DFT results

formula  symmetry  theory  remark  excess enthalpy over a mechanical mixture of P21/m RbNaCuP and P21/m RbNaCuSb [meV/atom]
ordered RbNaCuSb0.5P0.5  Pm, #6  PBEsol  doubtful: the cell and its end members may not have kept one structure  2.411